r2SCAN+rVV10 run on Mo (molybdenum), (001) face, slab thickness = 9.4 Å finished: vacuum work function = 3.9 eV; vs expt.: work function = 4.5 eV (single crystal, (001) face, thermionic emission)
PBE+D3(BJ) run on rhombohedral bismuth(11-20) slab, slab thickness = 13.6 Å finished: vacuum work function = 4.0 eV; vs expt.: Bi (rhombohedral, R-3m): work function = 4.34 eV